First-principles data

β-silicon nitride, substitutional H impurity at the N site, 2c (on the threefold axis) N site, charge -2, H relaxed off the site, like an interstitial beside a vacancy
functional: PBEsol (partly with r2SCAN force constants) + T-matrix
remark: not checked against measurements; the defect's scattering is probably a little low; a charged defect's resonance can depend on the cell's size; this method makes the pure crystal's conductivity far too high; rough, as an atom is too loosely held to be harmonic
lowest resonant phonon-scattering frequency (sharp or broad, from the scattering phase shifts): 5.2 THz

4H-SiC in P63mc, In on C's site, 4H polytype, hexagonal (h) C site, charge -1
functional: r2SCAN + T-matrix
remark: not checked against measurements; the defect's scattering is probably a little low; a charged defect's resonance can depend on the cell's size
lowest resonant phonon-scattering frequency (sharp or broad, from the scattering phase shifts): 3.8 THz